Computed values

Crystal; System; Theory; Remark; Result
reduced-density amorphous InGaZnO4 (ρ = 4.75 g cm⁻³); "In atom (with a share of the trapped electrons; neighbours O at 2.11, 2.18, 2.19 and 2.39 Å; nearest metal In at 2.72 Å; 3.56 Å from the defect) at interstitial H (charge -1; as a hydroxyl; nearest metals Ga at 2.4 Å, Zn at 2.6 Å, In at 2.8 Å, Zn at 3.3 Å and Zn at 3.4 Å)"; LAK ΔSCF on r2SCAN geometries; "not checked against measurements; a learned potential made the glass; metals trap two of the electrons, and in HSE06 such forms are almost never as stable as charge +1; includes a lasting rearrangement of the glass; without the cell's charged background, about 0.2 eV higher per unit of positive charge"; core-level In 3d binding-energy shift (relative to its element's mean in the defect-free film) -0.47 eV
(101) surface of α-cristobalite SiO2 with 4.9 Q³ silanols/nm²; "band of the scissor of CH2 bonded to two C (mixed with the antisymmetric deformation of CH3 bonded to O; antisymmetric deformation of CH3 bonded to C; 2 modes per cell) at the reacting site after the step O-H* + Si(nPr)(OMe)3 → O-Si(nPr)(OMe)2* + MeOH, 1.6 nm² cell"; PBEsol; "such values missed their lab check in r2SCAN+rVV10; the product may have lower forms"; harmonic wavenumber (intensity-weighted mean) 1419 cm-1
amorphous 2:1:1 indium-gallium-zinc oxide; "O atom (bonded to 1 In and 2 Ga; 3.21 Å from the defect) at interstitial H (charge +1; as a hydroxyl; nearest metals Ga at 2.5 Å, Zn at 2.6 Å, In at 2.7 Å, Zn at 2.8 Å and In at 3.0 Å)"; HSE06 on r2SCAN geometries; "such values missed their lab check; a learned potential made the glass; includes a lasting rearrangement of the glass"; quadrupole coupling C_Q of ¹⁷O 6.15 MHz
[MoO2F4]²⁻ dissolved in water; octahedral, singlet; B3LYP-D4/C-PCM with 12 explicit outer waters; -; "mean bond length from Mo to F 2.024 Å; mean bond length from Mo to oxo 1.706 Å; number of hydrogen bonds donated to the outer waters 0.00; number of hydrogen bonds accepted from the outer waters 7"